TaWS2Se2 (P3m1) by PBE+D3(BJ) → formation energy from the elements -0.9 eV atom⁻¹
RhSn (P63/mmc) by PET-OMat-S (machine-learned potential) → formation energy from the elements -0.5 eV atom⁻¹
Cr3AgN (P-4m2) by rVV10 (remark: doubtful: it includes the strain energy of another functional's geometry) → formation energy from the elements 0.0 eV atom⁻¹
SbTaP2Cl2 (P-6m2) by PBE+D3(BJ) → formation energy from the elements -0.3 eV atom⁻¹
CuZr (Cmcm) by RPBE (remark: doubtful: it includes the strain energy of another functional's geometry) → formation energy from the elements -0.1 eV atom⁻¹
Hf4S5Te3 (Cm) by PET-OMat-S (machine-learned potential) → formation energy from the elements -1.3 eV atom⁻¹
Sr2HfPbO6 (Amm2) by DFT-r2SCAN → formation energy from the elements -2.8 eV atom⁻¹
B-tantala (C2/c) by DFT-PBE → formation energy from the elements -2.8 eV atom⁻¹; vs lab value: Ta2O5 (phase not stated): formation enthalpy = -3.029 eV/atom (298 K)
HfSiC2 (P63mc) by DFT-PBEsol → formation energy from the elements 0.0 eV atom⁻¹
ScInN2 (Cm) by DFT-PBE (remark: doubtful: it includes the strain energy of another functional's geometry) → formation energy from the elements -0.7 eV atom⁻¹
Zr2CS2 (I4/mmm) by PET-MAD-S 1.6 (machine-learned potential) (remark: doubtful: it includes the strain energy of another functional's geometry) → formation energy from the elements -1.0 eV atom⁻¹
RbSrBr2I (P4/mmm) by PBE+SOC → formation energy from the elements -1.9 eV atom⁻¹